We ran DFT-r2SCAN on LaScAl2O6 (Imm2) (+0.8% biaxial strain in the (001) plane) and found that its largest Sc–ligand distance in the first coordination shell is 2.186 angstrom and its out-of-plane strain normal to (001) is -0.467 %.
We ran DFT (LDA) on Rb2Li2ZrSe4 (C222) and found that its theoretical minimum direct energy gap is 2.243 eV.
When Mn5FeAu2N2 (I4/mmm) is calculated with DFT-HSE06, the total magnetic moment per atom is 2.21 μB per atom.
When MoNbS4 (Pmmn) is calculated with DFT (LDA), the density of states N(E) averaged over approximately EF ± 0.4 eV is 0.541 states/eV per atom.